[DFT (r2SCAN)] NbFeRh₆ intermetallic (space group P4/mmm, #123): magnetic moment at the Nb site = -0.06 μ_B, magnetic moment at the Fe site = 3.43 μ_B
[r²SCAN+rVV10] C₈H₂₀BNaO₄ (space group P2₁2₁2, #18): calculated bandgap energy = 5.2 eV